{"compound": "demicheleite-(Cl) (bismuth sulfochloride)", "space_group": "Pnma", "method": "r2SCAN+rVV10 shifted to the HSE06 gap", "long-wavelength index of refraction": 2.68, "ε_∞": 7.17, "n at 589 nm": 2.89, "birefringence in the long-wavelength limit": 0.219, "589 nm birefringence": 0.273, "threshold energy for direct absorption of 1 per micrometer [eV]": 2.95}
{"compound": "Cm2Ta2O7Cl2", "space_group": "C2/m", "method": "r2SCAN shifted to the HSE06 gap", "long-wavelength index of refraction": 2.11, "ε_∞": 4.44, "n at 589 nm": 2.15, "birefringence in the long-wavelength limit": 0.026, "589 nm birefringence": 0.033, "Abbe number": 36}
{"compound": "Hg5Re2O10 (mercury rhenium oxide)", "space_group": "P21/c", "method": "r2SCAN+rVV10 shifted to the HSE06 gap", "long-wavelength index of refraction": 2.28, "ε_∞": 5.19, "n at 589 nm": 2.42, "birefringence in the long-wavelength limit": 0.246, "589 nm birefringence": 0.334, "threshold energy for direct absorption of 1 per micrometer [eV]": 2.68}
{"compound": "Rb2KOsO4 (rubidium potassium osmium oxide)", "space_group": "I4/mmm", "method": "r2SCAN shifted to the HSE06 gap", "long-wavelength index of refraction": 1.90, "ε_∞": 3.61, "n at 589 nm": 1.97, "birefringence in the long-wavelength limit": 0.319, "589 nm birefringence": 0.380, "threshold energy for direct absorption of 1 per micrometer [eV]": 2.74}